formula, system, theory, ionization potential [eV]
cubic Na3Bi, "(110) surface plane, 10.8 Å film", r²SCAN, 3.31